Cs4LiSiO4 (P-1), (110) surface / PBE / specific surface energy 0.07 J m-2
Pt$_{2}$Cs (No. 65), (112) face / PBE (remark: perhaps lowered by a distortion) / specific surface energy 0.24 J m-2
Au$_{2}$Th$_{3}$Ba (No. 123), (001) face, differently terminated / r2SCAN / specific surface energy 0.97 J m-2
Ru$_{2}$BaSb$_{2}$ (No. 139), (001) face / r2SCAN / specific surface energy 0.59 J m-2